Relaxed structures from a DFT study of Cu on Si's site at the 90° Shockley partial in Si (Fd-3m)

They can include metastable forms and reference structures, such as a clean host or a free molecule. Learned potentials proposed many of the starting structures, and made any amorphous part.

The defect in the dipole's cell (CuSi575, charge +1), relaxed in r2SCAN:
576
Lattice="18.8602 -18.9094 0.0129 21.0645 18.9094 -0.0214 0 0 15.3992" pbc="T T T"
Si 19.636 -16.149 0.013
Si 21.825 -15.347 0.016
Si 15.061 -13.003 0.013
Si 21.735 -12.99 0.013
Si 17.285 -12.206 0.015
Si 23.921 -12.16 0.013
Si 10.548 -9.865 0.018
Si 17.259 -9.84 0.013
Si 23.898 -9.818 0.011
Si 19.486 -9.053 0.013
Si 19.52 -6.692 0.014
Si 26.129 -6.699 0.009
Si 8.26 -5.883 0.009
Si 15.071 -5.896 0.007
Si 21.749 -5.902 0.013
Si 28.343 -5.941 0.033
Si 15.172 -3.529 0.007
Si 21.857 -3.544 0.016
Si 3.678 -2.758 0.015
Si 17.447 -2.755 0.01
Si 24.094 -2.752 0.015
Si 17.748 -0.405 0.018
Si 1.074 0.397 0.017
Si 19.991 0.399 0.004
Si 20.264 2.748 0.012
Si 27 2.717 0.005
Si 33.993 2.698 0.007
Si 7.338 2.793 0
Si 13.745 2.896 0.017
Si 22.513 3.544 0.016
Si 36.209 3.541 -0.003
Si 15.955 3.607 0.008
Si 29.356 5.833 0.03
Si 16.016 5.943 0.006
Si 22.619 5.903 0.01
Si 31.602 6.641 0.003
Si 18.228 6.711 0.004
Si 24.863 6.679 0.015
Si 24.894 9.045 0.005
Si 18.249 9.057 0
Si 13.839 9.846 0.003
Si 20.457 9.849 -0.003
Si 27.13 9.825 0.014
Si 13.814 12.192 0.024
Si 20.422 12.205 -0.011
Si 27.105 12.203 -0.001
Si 22.631 12.995 -0.009
Si 22.534 15.353 -0.016
Si 28.398 -3.601 0.058
Si 30.596 -2.84 0.145
Si 3.342 -0.399 0.074
Si 7.627 0.429 0.07
Si 29.307 3.435 0.067
Si 13.352 0.614 0.265
Si 31.107 -0.611 0.754
Si 11.137 0.617 1.256
Si 33.33 -0.604 1.675
Si 11.722 -3.423 1.807
Si 10.578 2.869 1.76
Si 16.313 -16.149 1.931
Si 18.516 -15.348 1.938
Si 18.417 -12.991 1.936
Si 25.021 -12.96 1.923
Si 13.893 -12.256 1.938
Si 20.625 -12.2 1.936
Si 13.892 -9.863 1.93
Si 20.594 -9.843 1.934
Si 27.185 -9.822 1.909
Si 16.132 -9.062 1.94
Si 29.404 -9.102 1.927
Si 9.431 -9.041 1.945
Si 22.803 -9.044 1.937
Si 29.404 -6.785 1.936
Si 16.168 -6.686 1.943
Si 22.832 -6.694 1.938
Si 9.436 -6.636 1.931
Si 18.415 -5.907 1.941
Si 25.047 -5.912 1.932
Si 11.688 -5.823 1.87
Si 25.136 -3.561 1.942
Si 4.834 -3.537 1.944
Si 18.521 -3.543 1.946
Si 33.751 -2.896 1.92
Si 20.774 -2.751 1.939
Si 14.06 -2.699 1.911
Si 21.04 -0.398 1.934
Si 27.582 -0.429 1.947
Si 23.304 0.397 1.905
Si 37.666 0.397 1.87
Si 23.612 2.746 1.939
Si 4.072 2.761 1.931
Si 16.97 2.757 1.939
Si 32.723 3.383 1.93
Si 19.197 3.546 1.94
Si 25.899 3.506 1.949
Si 6.223 3.607 1.904
Si 12.712 3.731 1.921
Si 32.716 5.8 1.923
Si 19.299 5.901 1.931
Si 25.982 5.878 1.939
Si 12.734 6.04 1.927
Si 14.947 6.746 1.925
Si 21.523 6.697 1.933
Si 8.339 6.766 1.863
Si 28.266 9.032 1.941
Si 14.95 9.078 1.926
Si 21.557 9.057 1.926
Si 17.153 9.847 1.921
Si 23.782 9.845 1.928
Si 17.117 12.19 1.913
Si 23.756 12.21 1.92
Si 19.307 12.991 1.91
Si 25.981 13.005 1.925
Si 19.205 15.342 1.897
Si 21.391 16.145 1.902
Si 21.052 18.5 1.898
Si 31.593 -6.014 2.003
Si 27.349 -2.788 1.97
Si 7.057 -2.706 1.954
Si 14.535 -0.37 2.012
Si 4.473 0.414 1.995
Si 16.755 0.402 1.967
Si 30.373 2.648 2.043
Si 28.245 6.633 1.969
Si 31.582 -3.691 2.065
Si 6.787 -0.34 2.104
Si 29.768 0.352 2.369
Si 11.238 -0.34 3.466
Si 34.276 0.346 3.661
Si 9.466 3.682 3.695
Si 26.086 -9.073 3.84
Si 12.777 -9.03 3.848
Si 12.794 -6.63 3.826
Si 10.661 -2.647 3.756
Si 36.575 -0.417 3.769
Si 1.081 0.402 3.825
Si 26.504 0.373 3.836
Si 33.987 2.707 3.823
Si 13.687 2.786 3.829
Si 36.209 3.534 3.83
Si 9.448 6.006 3.764
Si 18.239 9.037 3.844
Si 20.446 9.838 3.848
Si 20.413 12.194 3.837
Si 27.147 12.251 3.849
Si 16.025 12.951 3.849
Si 22.62 12.986 3.84
Si 22.516 15.343 3.829
Si 18.113 16.146 3.825
Si 19.64 -16.147 3.862
Si 21.827 -15.344 3.866
Si 15.064 -13.009 3.856
Si 21.729 -12.993 3.861
Si 17.287 -12.212 3.86
Si 23.922 -12.196 3.857
Si 10.548 -9.869 3.864
Si 23.887 -9.853 3.857
Si 17.262 -9.848 3.86
Si 19.487 -9.06 3.86
Si 19.52 -6.7 3.861
Si 26.09 -6.746 3.853
Si 28.305 -6.045 3.852
Si 15.056 -5.868 3.866
Si 21.744 -5.905 3.861
Si 8.323 -5.803 3.865
Si 28.328 -3.739 3.866
Si 21.848 -3.55 3.862
Si 34.826 -3.616 3.863
Si 15.131 -3.491 3.873
Si 8.31 -3.387 3.854
Si 3.652 -2.766 3.857
Si 24.073 -2.759 3.862
Si 17.425 -2.741 3.873
Si 3.32 -0.407 3.858
Si 17.726 -0.391 3.932
Si 24.29 -0.405 3.858
Si 13.437 0.427 3.906
Si 19.996 0.399 3.893
Si 26.982 2.701 3.899
Si 20.271 2.75 3.866
Si 7.291 2.892 3.855
Si 22.52 3.544 3.864
Si 15.904 3.556 3.858
Si 29.355 5.826 3.922
Si 15.993 5.91 3.852
Si 22.627 5.907 3.858
Si 31.607 6.636 3.857
Si 18.21 6.687 3.853
Si 24.873 6.689 3.86
Si 11.641 6.768 3.851
Si 11.64 9.086 3.856
Si 24.909 9.064 3.852
Si 13.858 9.809 3.864
Si 27.151 9.856 3.861
Si 13.85 12.129 3.885
Si 30.461 -2.875 3.994
Si 29.317 3.43 3.989
Si 7.698 0.602 4.122
Si 29.894 -0.634 4.536
Si 9.903 0.607 5.124
Si 27.7 -0.622 5.567
Si 10.443 2.851 5.629
Si 11.712 -3.432 5.742
Si 33.436 -0.435 5.678
Si 37.702 0.398 5.69
Si 8.353 6.745 5.714
Si 21.102 18.51 5.734
Si 16.299 -16.154 5.779
Si 18.506 -15.356 5.787
Si 18.411 -12.997 5.788
Si 25.018 -12.946 5.796
Si 13.941 -12.205 5.782
Si 20.62 -12.208 5.788
Si 20.585 -9.853 5.788
Si 13.916 -9.829 5.771
Si 27.192 -9.832 5.759
Si 22.793 -9.061 5.782
Si 29.398 -9.071 5.789
Si 9.43 -9.049 5.792
Si 16.151 -9.046 5.783
Si 29.399 -6.751 5.794
Si 16.182 -6.678 5.781
Si 22.814 -6.716 5.786
Si 9.435 -6.645 5.787
Si 31.607 -6.02 5.813
Si 18.427 -5.903 5.786
Si 25.024 -5.947 5.778
Si 11.683 -5.831 5.765
Si 31.591 -3.702 5.844
Si 25.087 -3.613 5.788
Si 4.815 -3.549 5.776
Si 18.534 -3.545 5.787
Si 27.295 -2.905 5.771
Si 33.71 -2.799 5.76
Si 7.025 -2.707 5.769
Si 14.022 -2.694 5.823
Si 20.784 -2.749 5.79
Si 21.071 -0.401 5.811
Si 4.303 0.406 5.815
Si 23.309 0.405 5.806
Si 4.072 2.771 5.78
Si 16.956 2.754 5.79
Si 23.603 2.753 5.798
Si 19.191 3.539 5.788
Si 25.876 3.527 5.803
Si 32.861 3.51 5.783
Si 6.23 3.628 5.799
Si 12.657 3.584 5.756
Si 12.702 5.929 5.763
Si 19.296 5.898 5.781
Si 25.973 5.893 5.793
Si 32.786 5.883 5.775
Si 14.916 6.691 5.78
Si 21.523 6.689 5.782
Si 28.232 6.652 5.824
Si 14.942 9.029 5.786
Si 28.261 9.043 5.796
Si 21.554 9.05 5.774
Si 17.148 9.812 5.77
Si 23.779 9.836 5.777
Si 17.129 12.153 5.758
Si 23.748 12.202 5.766
Si 19.311 12.986 5.762
Si 25.97 12.995 5.769
Si 19.223 15.343 5.75
Si 21.408 16.147 5.758
Si 6.516 -0.373 5.88
Si 16.601 0.41 5.859
Si 30.639 2.68 5.885
Si 14.274 -0.332 5.954
Si 31.26 0.375 6.106
Si 9.809 -0.372 7.31
Si 10.408 -2.68 7.598
Si 36.73 -0.413 7.645
Si 26.8 0.328 7.584
Si 34.527 0.373 7.571
Si 9.461 3.676 7.588
Si 9.439 6 7.642
Si 19.634 -16.149 7.716
Si 21.824 -15.348 7.718
Si 15.072 -12.995 7.712
Si 21.734 -12.991 7.714
Si 17.293 -12.201 7.716
Si 23.92 -12.162 7.712
Si 10.55 -9.866 7.718
Si 17.263 -9.835 7.714
Si 23.896 -9.82 7.709
Si 12.786 -9.053 7.699
Si 19.489 -9.05 7.714
Si 26.104 -9.041 7.685
Si 12.816 -6.665 7.677
Si 19.521 -6.689 7.716
Si 26.126 -6.702 7.701
Si 8.259 -5.883 7.71
Si 15.073 -5.894 7.709
Si 21.75 -5.9 7.714
Si 28.339 -5.94 7.713
Si 28.389 -3.599 7.721
Si 34.823 -3.638 7.655
Si 8.184 -3.508 7.697
Si 15.174 -3.527 7.71
Si 21.855 -3.541 7.718
Si 3.678 -2.756 7.717
Si 17.45 -2.752 7.715
Si 24.09 -2.751 7.709
Si 17.759 -0.403 7.73
Si 24.475 -0.412 7.67
Si 1.07 0.397 7.728
Si 20.007 0.397 7.726
Si 20.267 2.748 7.718
Si 27.035 2.688 7.687
Si 34.021 2.705 7.705
Si 7.335 2.792 7.7
Si 13.744 2.896 7.718
Si 22.516 3.541 7.724
Si 36.228 3.55 7.699
Si 15.953 3.608 7.712
Si 29.372 5.807 7.737
Si 16.016 5.944 7.71
Si 22.62 5.901 7.713
Si 31.611 6.639 7.7
Si 11.643 6.742 7.683
Si 18.227 6.711 7.706
Si 24.864 6.677 7.719
Si 24.893 9.045 7.707
Si 11.642 9.067 7.688
Si 18.249 9.056 7.701
Si 13.853 9.813 7.71
Si 27.128 9.83 7.716
Si 20.456 9.85 7.698
Si 13.84 12.143 7.722
Si 20.423 12.206 7.691
Si 27.103 12.206 7.7
Si 16.03 12.936 7.671
Si 22.631 12.997 7.693
Si 22.535 15.356 7.688
Si 18.115 16.133 7.67
Si 30.608 -2.883 7.788
Si 3.339 -0.397 7.78
Si 7.622 0.428 7.769
Si 29.351 3.391 7.767
Si 13.351 0.613 7.967
Si 31.177 -0.644 8.239
Si 11.134 0.617 8.955
Si 33.347 -0.614 9.317
Si 11.721 -3.423 9.507
Si 10.576 2.869 9.46
Si 16.315 -16.149 9.64
Si 18.518 -15.346 9.643
Si 18.418 -12.989 9.639
Si 25.022 -12.956 9.623
Si 13.897 -12.258 9.637
Si 20.627 -12.198 9.638
Si 13.893 -9.863 9.63
Si 20.596 -9.842 9.636
Si 27.186 -9.814 9.607
Si 16.134 -9.062 9.641
Si 29.403 -9.09 9.626
Si 9.432 -9.042 9.643
Si 22.805 -9.041 9.636
Si 29.4 -6.763 9.629
Si 16.17 -6.684 9.644
Si 22.835 -6.692 9.637
Si 9.436 -6.636 9.63
Si 18.419 -5.904 9.643
Si 25.05 -5.91 9.626
Si 11.688 -5.823 9.57
Si 25.137 -3.561 9.633
Si 4.832 -3.534 9.646
Si 33.77 -2.898 9.593
Si 27.348 -2.792 9.639
Si 14.059 -2.7 9.612
Si 20.786 -2.749 9.646
Si 27.678 -0.455 9.619
Si 21.094 -0.401 9.648
Si 23.389 0.385 9.62
Si 37.681 0.398 9.613
Si 23.635 2.739 9.637
Si 4.072 2.763 9.632
Si 16.969 2.758 9.641
Si 32.741 3.376 9.625
Si 19.196 3.548 9.641
Si 25.926 3.485 9.636
Si 6.224 3.61 9.605
Si 12.711 3.731 9.622
Si 32.721 5.797 9.62
Si 19.298 5.902 9.632
Si 25.993 5.864 9.632
Si 12.734 6.04 9.63
Si 14.948 6.742 9.635
Si 21.522 6.698 9.634
Si 8.341 6.77 9.563
Si 28.268 9.029 9.637
Si 14.953 9.072 9.64
Si 21.556 9.058 9.627
Si 17.154 9.847 9.624
Si 23.781 9.847 9.628
Si 17.118 12.19 9.616
Si 23.756 12.212 9.621
Si 19.309 12.989 9.616
Si 25.979 13.008 9.626
Si 19.209 15.34 9.603
Si 21.394 16.145 9.61
Si 21.062 18.502 9.625
Si 31.605 -6.041 9.679
Si 31.604 -3.715 9.708
Si 18.529 -3.54 9.65
Si 7.056 -2.705 9.655
Si 14.532 -0.371 9.714
Si 4.472 0.415 9.698
Si 16.752 0.403 9.67
Si 28.252 6.628 9.66
Si 6.787 -0.338 9.806
Si 30.425 2.57 9.752
Si 29.92 0.19 9.953
Si 11.235 -0.34 11.164
Si 34.179 0.316 11.372
Si 9.467 3.685 11.396
Si 12.777 -9.032 11.547
Si 26.103 -9.046 11.54
Si 12.794 -6.631 11.526
Si 10.66 -2.648 11.455
Si 36.52 -0.423 11.483
Si 1.091 0.406 11.541
Si 33.97 2.69 11.53
Si 13.686 2.786 11.529
Si 36.198 3.523 11.535
Si 9.448 6.011 11.465
Si 18.238 9.04 11.547
Si 24.912 9.06 11.547
Si 20.413 12.195 11.541
Si 27.148 12.251 11.545
Si 16.02 12.956 11.55
Si 22.62 12.986 11.543
Si 22.516 15.342 11.535
Si 18.103 16.147 11.526
Si 19.644 -16.143 11.566
Si 21.832 -15.337 11.569
Si 15.056 -13.018 11.558
Si 21.736 -12.984 11.562
Si 17.282 -12.217 11.562
Si 23.93 -12.183 11.558
Si 10.55 -9.87 11.563
Si 17.261 -9.85 11.56
Si 23.899 -9.835 11.557
Si 19.488 -9.059 11.561
Si 19.527 -6.698 11.562
Si 26.113 -6.708 11.551
Si 28.332 -5.986 11.55
Si 15.056 -5.869 11.566
Si 21.754 -5.901 11.563
Si 8.323 -5.804 11.563
Si 28.37 -3.648 11.557
Si 34.814 -3.613 11.557
Si 15.131 -3.491 11.573
Si 21.868 -3.545 11.567
Si 8.311 -3.387 11.553
Si 3.653 -2.765 11.561
Si 24.104 -2.755 11.569
Si 30.521 -2.805 11.564
Si 17.426 -2.741 11.573
Si 3.326 -0.405 11.567
Si 17.732 -0.392 11.628
Si 24.41 -0.412 11.587
Si 13.432 0.427 11.605
Si 20.006 0.397 11.584
Si 26.689 0.354 11.577
Si 20.277 2.749 11.562
Si 27.013 2.705 11.597
Si 7.293 2.895 11.555
Si 22.528 3.541 11.556
Si 15.903 3.556 11.56
Si 29.364 5.818 11.606
Si 15.993 5.909 11.558
Si 22.631 5.905 11.553
Si 31.609 6.633 11.551
Si 18.209 6.689 11.554
Si 24.877 6.684 11.551
Si 11.641 6.775 11.55
Si 11.636 9.098 11.555
Si 13.852 9.824 11.571
Si 20.446 9.839 11.55
Si 27.152 9.857 11.555
Si 13.837 12.155 11.592
Si 29.333 3.415 11.661
Si 7.701 0.605 11.821
Cu 29.839 -0.619 12.168
Si 9.906 0.609 12.824
Si 10.445 2.853 13.328
Si 11.711 -3.433 13.44
Si 33.216 -0.476 13.362
Si 37.672 0.393 13.388
Si 8.355 6.753 13.414
Si 21.085 18.509 13.435
Si 16.292 -16.157 13.482
Si 18.502 -15.356 13.488
Si 18.41 -12.997 13.489
Si 25.021 -12.941 13.496
Si 13.922 -12.226 13.483
Si 20.621 -12.204 13.488
Si 13.905 -9.843 13.471
Si 20.591 -9.847 13.487
Si 27.193 -9.821 13.46
Si 16.144 -9.056 13.482
Si 22.801 -9.05 13.482
Si 29.397 -9.058 13.487
Si 9.43 -9.049 13.489
Si 16.179 -6.685 13.48
Si 22.832 -6.701 13.488
Si 29.39 -6.728 13.496
Si 9.434 -6.646 13.485
Si 31.576 -5.954 13.501
Si 18.425 -5.908 13.484
Si 25.047 -5.922 13.485
Si 11.682 -5.832 13.464
Si 4.818 -3.551 13.476
Si 25.133 -3.581 13.497
Si 31.547 -3.594 13.533
Si 18.536 -3.548 13.485
Si 20.789 -2.751 13.487
Si 27.361 -2.85 13.505
Si 33.702 -2.797 13.46
Si 7.027 -2.708 13.469
Si 14.02 -2.695 13.521
Si 27.819 -0.557 13.464
Si 21.08 -0.402 13.497
Si 4.314 0.409 13.517
Si 23.326 0.403 13.487
Si 4.077 2.774 13.481
Si 16.957 2.751 13.487
Si 23.606 2.754 13.491
Si 19.192 3.54 13.482
Si 25.878 3.529 13.493
Si 32.822 3.468 13.484
Si 6.234 3.632 13.499
Si 12.658 3.586 13.455
Si 12.702 5.932 13.461
Si 19.297 5.899 13.478
Si 25.973 5.894 13.486
Si 32.757 5.857 13.476
Si 14.914 6.7 13.481
Si 21.524 6.689 13.478
Si 28.232 6.655 13.508
Si 14.935 9.042 13.49
Si 21.556 9.049 13.472
Si 28.26 9.044 13.486
Si 17.145 9.818 13.471
Si 23.782 9.834 13.473
Si 17.12 12.159 13.462
Si 23.751 12.199 13.465
Si 19.305 12.987 13.463
Si 25.973 12.993 13.468
Si 19.211 15.344 13.452
Si 21.399 16.147 13.458
Si 6.524 -0.372 13.581
Si 14.27 -0.333 13.649
Si 16.595 0.408 13.551
Si 30.565 2.655 13.59
Si 30.957 0.306 13.963
Si 9.813 -0.371 15.01
Si 34.401 0.354 15.24
Si 10.409 -2.68 15.297
Si 36.648 -0.418 15.314
Si 26.721 0.365 15.343
Si 9.464 3.678 15.287
Si 9.44 6.002 15.34
Si 12.783 -9.054 15.398
Si 26.106 -9.038 15.388
Si 12.815 -6.667 15.375
Si 34.798 -3.633 15.371
Si 8.185 -3.509 15.397
Si 24.421 -0.408 15.383
Si 11.644 6.744 15.379
Si 11.64 9.07 15.384
Si 16.017 12.944 15.374
Si 18.094 16.137 15.368
